DFT results

1. MoRu intermetallic in P-6m2, #187, (11-20) facet, film thickness 9.6 Å: BLYP workfunction 4.0 eV
2. Mg$_2$Sn$_2$As$_3$ (magnesium tin arsenide) in R3m, #160, (11-20) facet, film thickness 8.1 Å: DFT (LDA) conduction band minimum below the vacuum level 4.3 eV